First-principles data

silicon pyrophosphate [P6_3/m, No. 176], +3% biaxial strain in the (0001) plane, other dimensions held / PBEsol / energy relative to the unstrained cell 8.655 meV/atom / mean in-plane stress, positive in tension 4.381 GPa
ordered Sc0.6In0.4N [R-3m, No. 166] / PET-OMat-S+D3(BJ) (machine-learned potential) (remark: without LO-TO splitting) / top optical phonon 641 cm-1
SnMgS2 [P4mm, No. 99] / rev-vdW-DF2 (remark: doubtful: the cell is unstable against strain in DFT) / elastic constant C11 11.53 GPa / elastic constant C12 143.2 GPa / elastic constant C13 4.74 GPa / elastic constant C33 24.04 GPa / elastic constant C44 0.94 GPa
ZnH2O2, sheet / PBEsol+D3(BJ) (remark: doubtful) / hole mass (harmonic mean over directions) 1.311 m_e